Computed values

LAK ΔSCF on r2SCAN geometries gives an O atom (of a hydroxyl; neighbours Zn at 2.02 Å (which has 4 O), In at 2.09 Å (5 O); H at 0.982 Å; 0.98 Å from the defect) at interstitial H (charge -1; as a hydroxyl; nearest metals Zn at 2.4 Å, In at 2.6 Å, In at 2.6 Å, In at 2.9 Å and Zn at 3.2 Å) in amorphous InGaZnO4 with a low mass density of 4.75 g cm⁻³ (remark: a learned potential made the glass; it may ionize in a larger cell; metals trap two of the electrons, and in HSE06 such forms are almost never as stable as charge +1; without the cell's charged background, about 0.2 eV higher per unit of positive charge) an O 1s BE shift vs. mean O BE of the defect-free film of 1.20 eV.